First-principles data

hafnium zirconium oxide HfZrO4 (space group P21), substitutional gold on the zirconium site (Au_{Zr}), chemically ordered alloy
functional: HSE06 hybrid DFT
maximum stable charge state: 1 e
lowest value of q among the stable charge states: -3 e

C-type Y2O3, substitutional vanadium on the yttrium site, Wyckoff 24d, CN = 6 (O), d_avg = 2.28 Å
functional: r2SCAN with HSE06 band edges
remark: a further charge may be stable; this method missed its lab check
maximum stable charge state: 2 e
lowest value of q among the stable charge states: -1 e

cubic InP (space group F-43m), substitutional carbon on the indium site (C_{In})
functional: r2SCAN+rVV10 with HSE06 band edges
remark: this method missed its lab check
maximum stable charge state: 1 e
lowest value of q among the stable charge states: -1 e

tantalum nitride Ta3N5 (space group Cmcm), substitutional sulfur on the nitrogen site (S_{N}), 8f position, CN = 3 (Ta), average neighbour distance 2.01 Å
functional: r2SCAN with HSE06 band edges
remark: a further charge may be stable; this method missed its lab check
maximum stable charge state: 1 e
lowest value of q among the stable charge states: 0.00 e